TM predicts that CN3Ta4 [#6] has a density of states within about 0.2 eV of the Fermi energy of 0.449 states/eV per atom.
rVV10 predicts that DyGeTe3 [#162] (remark: doubtful) has a density of states within about 0.2 eV of the Fermi energy of 1.293 states/eV per atom.
DFT-HSE06 predicts that LiRu2Si [#225] has a density of states within about 0.2 eV of the Fermi energy of 0.787 states/eV per atom and a mean Fermi speed of 6.283 10⁵ m/s.
vdW-DF-cx predicts that F6RaRb [#200] (+2% uniaxial strain along [001]) has a density of states within about 0.2 eV of the Fermi energy of 1.412 states/eV per atom, a strain energy of 0.607 meV per atom and a uniaxial stress (tension positive) of 0.625 GPa.
DFT-r2SCAN gives B2Re [#166] (+1.6% biaxial strain in the (10-10) plane, other dimensions held) a density of states within about 0.2 eV of the Fermi energy of 0.283 states/eV per atom, a strain energy of 11.54 meV per atom and an avg. in-plane stress (+ = tension) of 12.41 GPa.
DFT-HSE06 gives PtZn3 [#139] a density of states within about 0.2 eV of the Fermi energy of 0.178 states/eV per atom and a mean Fermi speed of 11.23 10⁵ m/s.
LDA (VWN) predicts that Ga5Mg [#189] (remark: doubtful) has a density of states within about 0.2 eV of the Fermi energy of 0.362 states/eV per atom.
HSEsol predicts that VMoIrAu [Pmmm] has a density of states within about 0.2 eV of the Fermi energy of 0.408 states/eV per atom and a mean Fermi speed of 5.733 10⁵ m/s.
HSE06+D3(BJ) gives 2H-Se2Ta [#194] (+3.38% shear strain between [1-100] and [0001]) a density of states within about 0.2 eV of the Fermi energy of 0.645 states/eV per atom, a strain energy of 0.976 meV per atom and a shear stress component of 0.431 GPa.
DFT-PBEsol gives ZnRhF6 [R-3] (+0.8% biaxial strain in the (0001) plane) a density of states within about 0.2 eV of the Fermi energy of 0.832 states/eV per atom, a degree of spin polarisation around E_F of -95.35 %, a max. atomic spin moment m_s of 0.572 Bohr magnetons, a strain energy of 0.209 meV per atom and an avg. in-plane stress (+ = tension) of 0.298 GPa.
DFT-r2SCAN predicts that NiAs-type CuSn (+2.4% biaxial strain in the (10-10) plane) has a density of states within about 0.2 eV of the Fermi energy of 0.323 states/eV per atom, a mean Fermi speed of 11.76 10⁵ m/s, a strain energy of 8.314 meV per atom and an avg. in-plane stress (+ = tension) of 2.923 GPa.
rVV10 predicts that S4Te2Ti3 [#164] has a density of states within about 0.2 eV of the Fermi energy of 0.435 states/eV per atom, a modulus of rigidity (Hill average) of 21.34 GPa, a Young's modulus E in the Hill approximation of 53.84 GPa, a second-order elastic constant C11 of 104.8 GPa, a second-order elastic constant C12 of 28.62 GPa and a second-order elastic constant C13 of 14.34 GPa.